According to PBEsol, CdS4Zn3 in Cm, #8 has a volume per atom of 20.5 Å³ per atom.